| Compound | System | Theory | Remark | Isotropic hyperfine constant a(²⁹Si) [MHz] | Anisotropic part b of the silicon-29 hyperfine interaction (where A∥ = a + 2b) [MHz] |
|---|---|---|---|---|---|
| diamond cubic Si | interstitial manganese (Mn(i)), charge +2, spin 5/2, about Td symmetry, nucleus: Si with 4 Si at 2.35 to 2.43 Å and 1 Mn at 2.48 Å, 2.48 Å from the atom with the most spin, mean of 4 alike | HSE06 | the isotropic part lacks core polarization | 3.84 | 0.98 |